Computed values

Crystal & Space group & Case & Functional & Remark & Surface energy [J/m²] \\
\hline
NbTi$_{2}$C$_{3}$ & No. 164 & (10$\bar{1}$0) surface, 10.7 Å thick film & DFT-LDA & doubtful: it includes the strain energy of another functional's geometry & 4.04 \\
SrPd$_{2}$InSi & No. 129 & (100) surface, 8.7 Å thick film & HISS & doubtful: it includes the strain energy of another functional's geometry & 0.94 \\
Ta$_{5}$Rh & No. 123 & (110) surface, 4.6 Å thick film & HSE06 hybrid DFT & doubtful: it includes the strain energy of another functional's geometry & 2.69 \\
Y2ScZr3N6 & C2/m & (010) surface, 9.8 Å film & r2SCAN+SOC & doubtful: it includes the strain energy of another functional's geometry & 2.54 \\
Ti5In2Bi & I4/mmm & (100) surface, 4.2 Å film & vdW-DF3-opt2 & doubtful: it includes the strain energy of another functional's geometry & 1.41 \\
Bi3Te2Se2 & C2/m & (110) surface, 4.2 Å film & r2SCAN meta-GGA & - & 0.26 \\
BaSrIn & No. 216 & (110) surface, 5.8 Å thick film & HSE03 & doubtful: it includes the strain energy of another functional's geometry & 0.39 \\
Sc$_{2}$NiIn & No. 123 & (110) surface, 6.7 Å thick film & r2SCAN meta-GGA & - & 1.25 \\
Pt$_{2}$Pd$_{3}$Cu & No. 123 & (101) surface, 10.7 Å thick film & r2SCAN meta-GGA & - & 1.81 \\
Mg$_{3}$La & No. 194 & (0001) surface, 5.2 Å thick film & PET-OMat-S (machine-learned potential) & - & 0.71 \\
SrPtZn & No. 194 & (11$\bar{2}$0) surface, 8.7 Å thick film & PET-OMat-S (machine-learned potential) & - & 0.74 \\
Ca$_{2}$AuGa & No. 123 & (110) surface, 5.0 Å thick film & HSE06 hybrid DFT & doubtful: it includes the strain energy of another functional's geometry & 0.61 \\